First-principles data

Rh2CuSn (space group Fm-3m) (on the lattice of Rh2CuGe) was studied in r2SCAN meta-GGA, where its density of states within about 0.2 eV of the Fermi energy equals 0.331 states/eV per atom and its average band velocity magnitude at EF equals 6.020 10⁵ m/s.
Within optB86b-vdW, Sn3Se4Te2 (space group P-3m1) (+1.6% uniaxial strain along [11-20]) is found to have a density of states within about 0.2 eV of the Fermi energy of 0.230 states/eV per atom.
LaIr2B2N (space group I4/mmm) was studied in DFT (PBEsol), where its density of states within about 0.2 eV of the Fermi energy equals 0.191 states/eV per atom, its modulus of rigidity (Hill average) equals 100.1 GPa, its Young's modulus (Voigt–Reuss–Hill average) equals 264.3 GPa, its elastic stiffness coefficient c11 equals 354.2 GPa, its elastic stiffness coefficient c12 equals 188.8 GPa and its elastic stiffness coefficient c13 equals 189.9 GPa.
Within HSE06 hybrid DFT, Ta6PdSb (space group Pm-3) is found to have a density of states within about 0.2 eV of the Fermi energy of 1.113 states/eV per atom.
Within DFT-LDA, Ag₂MgSbS₄ (space group I-42m, #121) is found to have a density of states within about 0.2 eV of the Fermi energy of 0.372 states/eV per atom.
Within DFT-LDA, LiPtIn2 (space group Fm-3m) is found to have a density of states within about 0.2 eV of the Fermi energy of 0.248 states/eV per atom and an average band velocity magnitude at EF of 10.99 10⁵ m/s.
ScGa2 (space group P6/mmm) was studied in optB88-vdW, where its density of states within about 0.2 eV of the Fermi energy equals 0.422 states/eV per atom and its average band velocity magnitude at EF equals 5.502 10⁵ m/s.
Within r2SCAN+SOC, MoTa₂ZrSi₂ (space group Cm, #8) is found to have a density of states within about 0.2 eV of the Fermi energy of 0.535 states/eV per atom.
Within r2SCAN+D3(BJ), Cd₂GeSiBi₄ (space group I-4, #82) is found to have a density of states within about 0.2 eV of the Fermi energy of 0.051 states/eV per atom.
Within SCAN, MoZrN (space group P4/nmm, #129) (under uniaxial strain of +0.5% in the [110] direction) is found to have a density of states within about 0.2 eV of the Fermi energy of 0.393 states/eV per atom.
Within r2SCAN meta-GGA, Ni₃Au (space group Pm-3m, #221) is found to have a density of states within about 0.2 eV of the Fermi energy of 1.398 states/eV per atom, an average band velocity magnitude at EF of 2.216 10⁵ m/s, a spin polarization near the Fermi level of -78.73 % and a highest spin magnetic moment among all atomic sites of 0.732 μB.
YLa₂Mg (space group P4mm, #99) was studied in WC, where its density of states within about 0.2 eV of the Fermi energy equals 1.335 states/eV per atom and its average band velocity magnitude at EF equals 2.760 10⁵ m/s.
Within r2SCAN meta-GGA, W₃Mo₂C₅ (space group Amm2, #38) (lattice fixed to that of Ta₂W₃C₅) is found to have a density of states within about 0.2 eV of the Fermi energy of 0.172 states/eV per atom.
ZnSc2InN (space group P4/mmm) (on the lattice of MgSc2InN) was studied in DFT-LDA, where its density of states within about 0.2 eV of the Fermi energy equals 0.382 states/eV per atom.
Within MS2, Zn3Ir (space group I4/mmm) is found to have a density of states within about 0.2 eV of the Fermi energy of 0.309 states/eV per atom and an average band velocity magnitude at EF of 6.676 10⁵ m/s.
GaMnGe (space group P4/nmm, #129) (under uniaxial strain of -1.6% in the [100] direction) was studied in DFT (PBEsol), where its density of states within about 0.2 eV of the Fermi energy equals 0.603 states/eV per atom, its spin polarization near the Fermi level equals -52.77 %, its highest spin magnetic moment among all atomic sites equals 1.770 μB, its energy difference ΔE with respect to the unstrained lattice equals 0.679 meV atom⁻¹ and its uniaxial stress (+ tensile, − compressive) equals -1.378 GPa. Experiment gives unstrained GaMnGe (Cu2Sb type, P4/nmm) an ordered moment of 1.66 μB (for Mn, M(I) site).
Nb4Ni (space group C2/m) was studied in HSE06 hybrid DFT, where its density of states within about 0.2 eV of the Fermi energy equals 0.683 states/eV per atom.
C40 VSi₂ (+1% (11-20) biaxial strain) was studied in WC, where its density of states within about 0.2 eV of the Fermi energy equals 0.597 states/eV per atom.
Sr₂N₂Cl (space group C2/c, #15) (-2% (001) biaxial strain) was studied in r2SCAN-L, where its density of states within about 0.2 eV of the Fermi energy equals 0.456 states/eV per atom.
Within LAK, AgPtTi (space group I4mm, #107) is found to have a density of states within about 0.2 eV of the Fermi energy of 0.447 states/eV per atom and an average band velocity magnitude at EF of 3.953 10⁵ m/s.
HgMn₄STe₄ (space group R3m, #160) was studied in BLYP (remark: not the ground state), where its density of states within about 0.2 eV of the Fermi energy equals 0.528 states/eV per atom, its spin polarization near the Fermi level equals -71.88 % and its highest spin magnetic moment among all atomic sites equals 4.384 μB.
W₅Nb₃ (space group Pmm2, #25) was studied in r2SCAN meta-GGA, where its density of states within about 0.2 eV of the Fermi energy equals 0.764 states/eV per atom.
Within HSE06 hybrid DFT, Zn₂GaGe (space group R3m, #160) (lattice fixed to that of GaAl₂Ge) is found to have a density of states within about 0.2 eV of the Fermi energy of 0.351 states/eV per atom and an average band velocity magnitude at EF of 11.78 10⁵ m/s.
Hf₄AsGeN₂ (space group P-6m2, #187) was studied in DFT (PBEsol), where its density of states within about 0.2 eV of the Fermi energy equals 0.280 states/eV per atom.